formula; symmetry; system; functional; computed band gap [eV]; measured
IrRhCu6; P-6m2; at 8 GPa; r2SCAN; 0.00; -
α-GeTe; R3m; under biaxial strain of +1.6% in the (0001) plane, other dimensions fixed; GLLB-SC; 0.94; unstrained GeTe (R3m): optical gap 0.5 eV
3C-SiC; -; under biaxial strain of +4.5% in the (001) plane, other dimensions fixed; GW (G0W0 from PBE); 1.72; unstrained SiC (3C, F-43m): band gap 2.39 eV
tetragonal AsF5; I4/m; under biaxial strain of +1% in the (001) plane, other dimensions fixed; GW (G0W0 from PBE); 7.77; -